Simulation summary

rev-vdW-DF2 gives Al(N(CH3)2)I adsorbed on Al/Cu-terminated θ-CuAl2(101) a d_min(Al–Cu), adsorbate Al to surface Cu of 2.37 angstrom, a nearest-neighbor distance from adsorbate Al to surface Al of 2.76 angstrom, a d_min(N–Al), adsorbate N to surface Al of 2.02 angstrom, an internal Al-N bond length of the adsorbate of 1.97 angstrom, a longest C–N bond in the adsorbed species of 1.50 angstrom and an internal Al-I bond length of the adsorbate of 2.54 angstrom.